Simulation summary

Fe3Cr12S20 (P-1) by r²SCAN => Fe 3d partial density of states at the Fermi level per eV per Fe atom 0.61, Cr 3d partial density of states at the Fermi level per eV per Cr atom 0.30, S 3p partial density of states at the Fermi level per eV per S atom 0.069
ScZrNi2Al4 (Amm2) by r²SCAN => interband ε_2 averaged over 800–2500 nm 29